Simulation summary

crystal, case, method, remark, result
isolated slab with 5 metal-atom layers built from bulk antipolar Pbca HfO2 in the (001) orientation, "indexed on a 10.0 × 5.2 × 5.0 Å cell, bare", one-shot HSE06 on r2SCAN+rVV10 orbitals and geometries, not checked against measurements; the k-mesh can miss a band edge, E_vac − E_CBM(bulk) averaged over both faces 2.43 eV
a free-standing (100) film of 5 cation layers cut from antipolar orthorhombic (Pbca) ZrO2, "indexed on a 10.1 × 5.3 × 5.1 Å cell, bare", HSE06 on r2SCAN+rVV10 geometries, not checked against measurements; it may have no barrier to the lower form; only metastable; the k-mesh can miss a band edge, "electron affinity (EA) from the bulk conduction band minimum, higher-vacuum-level face 3.04 eV; electron affinity E_vac − EC (bulk EC, lower of the two faces' vacuum levels) 2.94 eV"
a free-standing (011) film of 6 cation layers cut from polar orthorhombic (Pca21) Hf0.5Zr0.5O2, "polar axis c, Hf and Zr in alternate planes, with 3 H2O taken up on each face and 1 × (H⁺ taken off on the positive face and H⁺ added on the negative face) per 37 Å² cell", r2SCAN+rVV10, not checked against measurements; some molecules are loosely bound and turn easily; sensitive to the arrangement of H; the k-mesh can miss a band edge, "Eea relative to the bulk conduction-band edge (positively polarised face) 1.86 eV; χ (bulk CBM, P⁻ surface) 2.16 eV"